According to DFT (r2SCAN), the 189Os Mössbauer spectrum of Na2SrOsO6 (P21/c) has a quadrupole coupling (Os) of -3.05 mm/s, a field gradient Vzz (Os) of -4.28 ×10²¹ V/m² and a field gradient's asymmetry (Os) of 0.38.

According to DFT (r2SCAN), the 189Os Mössbauer spectrum of OsCeSi₃ (I4mm) has a quadrupole coupling (Os) of -7.97 mm/s, a field gradient Vzz (Os) of -11.2 ×10²¹ V/m² and a field gradient's asymmetry (Os) of 0.00.

At the r2SCAN+rVV10 level, the 189Os Mössbauer spectrum of OsO3F2 (P21/c) shows a quadrupole coupling (Os) of -26.51 mm/s, a field gradient Vzz (Os) of -37.2 ×10²¹ V/m² and a field gradient's asymmetry (Os) of 0.38.

According to r2SCAN+rVV10, the 121Sb Mössbauer spectrum of Cd₂CaSb₂ (P3̄m1) has a quadrupole coupling (Sb) of -0.54 mm/s, a field gradient Vzz (Sb) of 1.23 ×10²¹ V/m² and a field gradient's asymmetry (Sb) of 0.00.

At the DFT (r2SCAN) level, the 189Os Mössbauer spectrum of K4OsO4 (C2/m) shows a quadrupole coupling (Os) of 22.26 mm/s, a field gradient Vzz (Os) of 31.3 ×10²¹ V/m² and a field gradient's asymmetry (Os) of 0.04.

At the DFT (r2SCAN) level, the 189Os Mössbauer spectrum of OsAgBa₂O₆ (I4/m) shows a quadrupole coupling (Os) of 15.82 mm/s, a field gradient Vzz (Os) of 22.2 ×10²¹ V/m² and a field gradient's asymmetry (Os) of 0.55.

According to DFT (r2SCAN), the 189Os Mössbauer spectrum of OsCa₃N₃ (P6₃/m) has a quadrupole coupling (Os) of 23.99 mm/s, a field gradient Vzz (Os) of 33.7 ×10²¹ V/m² and a field gradient's asymmetry (Os) of 0.00.

According to DFT (r2SCAN), the 189Os Mössbauer spectrum of Os₃Re (P6₃/mmc) has a quadrupole coupling (Os) of -5.96 mm/s, a field gradient Vzz (Os) of -8.36 ×10²¹ V/m² and a field gradient's asymmetry (Os) of 0.35.

At the r2SCAN+rVV10 level, the 189Os Mössbauer spectrum of Os₂KO₈ (P1̄) shows a quadrupole coupling (Os) of -6.20 mm/s, a field gradient Vzz (Os) of -8.70 ×10²¹ V/m² and a field gradient's asymmetry (Os) of 0.36.

At the DFT (r2SCAN) level, the 189Os Mössbauer spectrum of Ac3Os2O10 (C2/m) shows a quadrupole coupling (Os) of 13.88 mm/s, a field gradient Vzz (Os) of 19.5 ×10²¹ V/m² and a field gradient's asymmetry (Os) of 0.78.

According to r2SCAN+rVV10, the 189Os Mössbauer spectrum of OsNF₃ (Cmcm) has a quadrupole coupling (Os) of 17.48 mm/s, a field gradient Vzz (Os) of 24.5 ×10²¹ V/m² and a field gradient's asymmetry (Os) of 0.04.

At the r2SCAN+rVV10 level, the 189Os Mössbauer spectrum of OsK₂COBr₅ (Pnma) shows a quadrupole coupling (Os) of -43.11 mm/s, a field gradient Vzz (Os) of -60.5 ×10²¹ V/m² and a field gradient's asymmetry (Os) of 0.06.

At the DFT (r2SCAN) level, the 189Os Mössbauer spectrum of OsTlO₄ (I4₁/a) shows a quadrupole coupling (Os) of -8.98 mm/s, a field gradient Vzz (Os) of -12.6 ×10²¹ V/m² and a field gradient's asymmetry (Os) of 0.00.

According to DFT (r2SCAN), the 189Os Mössbauer spectrum of OsCs₃O₅ (Cmcm) has a quadrupole coupling (Os) of -38.08 mm/s, a field gradient Vzz (Os) of -53.5 ×10²¹ V/m² and a field gradient's asymmetry (Os) of 0.51.

At the DFT (r2SCAN) level, the 189Os Mössbauer spectrum of OsCrTlO₆ (P312) shows a quadrupole coupling (Os) of -2.80 mm/s, a field gradient Vzz (Os) of -3.93 ×10²¹ V/m² and a field gradient's asymmetry (Os) of 0.87.

According to DFT (r2SCAN), the 99Ru Mössbauer spectrum of RuLaCa₂ (Pnma) has a quadrupole coupling (Ru) of 0.58 mm/s, a field gradient Vzz (Ru) of 7.49 ×10²¹ V/m² and a field gradient's asymmetry (Ru) of 0.81.

According to DFT (r2SCAN), the 189Os Mössbauer spectrum of OsRuCa₂O₆ (P2₁/m) has a quadrupole coupling (Os) of 6.08 mm/s, a field gradient Vzz (Os) of 8.53 ×10²¹ V/m² and a field gradient's asymmetry (Os) of 0.63.

At the DFT (r2SCAN) level, the 189Os Mössbauer spectrum of OsSeS (P2₁/c) shows a quadrupole coupling (Os) of 8.83 mm/s, a field gradient Vzz (Os) of 12.4 ×10²¹ V/m² and a field gradient's asymmetry (Os) of 0.93.

According to r2SCAN+rVV10, the 189Os Mössbauer spectrum of OsTl₃Cl₇ (Cm) has a quadrupole coupling (Os) of 25.39 mm/s, a field gradient Vzz (Os) of 35.6 ×10²¹ V/m² and a field gradient's asymmetry (Os) of 0.07.

According to r2SCAN+rVV10, the 189Os Mössbauer spectrum of OsK₂O₂Br₄ (I4/mmm) has a quadrupole coupling (Os) of -54.31 mm/s, a field gradient Vzz (Os) of -76.3 ×10²¹ V/m² and a field gradient's asymmetry (Os) of 0.00.

According to DFT (r2SCAN), the 189Os Mössbauer spectrum of α-osmium tetraphosphide has a quadrupole coupling (Os) of 19.86 mm/s, a field gradient Vzz (Os) of 27.9 ×10²¹ V/m² and a field gradient's asymmetry (Os) of 0.44.

At the DFT (r2SCAN) level, the 189Os Mössbauer spectrum of OsBa₃N₃ (P6₃/m) shows a quadrupole coupling (Os) of 22.18 mm/s, a field gradient Vzz (Os) of 31.1 ×10²¹ V/m² and a field gradient's asymmetry (Os) of 0.00.

At the DFT (r2SCAN) level, the 189Os Mössbauer spectrum of OsNi₂Li₃O₆ (C2/m) shows a quadrupole coupling (Os) of -2.64 mm/s, a field gradient Vzz (Os) of -3.71 ×10²¹ V/m² and a field gradient's asymmetry (Os) of 0.89.

According to DFT (r2SCAN), the 189Os Mössbauer spectrum of OsFrF₆ (R3̄m) has a quadrupole coupling (Os) of -1.35 mm/s, a field gradient Vzz (Os) of -1.89 ×10²¹ V/m² and a field gradient's asymmetry (Os) of 0.00.

At the DFT (r2SCAN) level, the 189Os Mössbauer spectrum of Bi2NiOsO8 (P-1) shows a quadrupole coupling (Os) of 13.26 mm/s, a field gradient Vzz (Os) of 18.6 ×10²¹ V/m² and a field gradient's asymmetry (Os) of 0.39.

According to DFT (r2SCAN), the 189Os Mössbauer spectrum of OsKOF₄ (C2/m) has a quadrupole coupling (Os) of -24.72 mm/s, a field gradient Vzz (Os) of -34.7 ×10²¹ V/m² and a field gradient's asymmetry (Os) of 0.28.

At the r2SCAN+rVV10 level, the 189Os Mössbauer spectrum of OsHgCl₆ (C2/c) shows a quadrupole coupling (Os) of 12.24 mm/s, a field gradient Vzz (Os) of 17.2 ×10²¹ V/m² and a field gradient's asymmetry (Os) of 0.33.

At the DFT (r2SCAN) level, the 189Os Mössbauer spectrum of CaOs2O6 (P-31m) shows a quadrupole coupling (Os) of 8.73 mm/s, a field gradient Vzz (Os) of 12.3 ×10²¹ V/m² and a field gradient's asymmetry (Os) of 0.00.

According to DFT (r2SCAN), the 189Os Mössbauer spectrum of OsLiO₂F₂ (P2₁/c) has a quadrupole coupling (Os) of -15.34 mm/s, a field gradient Vzz (Os) of -21.5 ×10²¹ V/m² and a field gradient's asymmetry (Os) of 0.14.

According to DFT (r2SCAN), the 189Os Mössbauer spectrum of OsCs₄O₄ (I4/m) has a quadrupole coupling (Os) of 20.80 mm/s, a field gradient Vzz (Os) of 29.2 ×10²¹ V/m² and a field gradient's asymmetry (Os) of 0.00.

According to DFT (r2SCAN), the 189Os Mössbauer spectrum of Ca2OsIO6 (C2/m) has a quadrupole coupling (Os) of -23.05 mm/s, a field gradient Vzz (Os) of -32.4 ×10²¹ V/m² and a field gradient's asymmetry (Os) of 0.21.

According to DFT (r2SCAN), the 189Os Mössbauer spectrum of cesium osmiamate (CsOsO₃N) (Pnma) has a quadrupole coupling (Os) of 4.93 mm/s, a field gradient Vzz (Os) of 6.93 ×10²¹ V/m² and a field gradient's asymmetry (Os) of 0.38.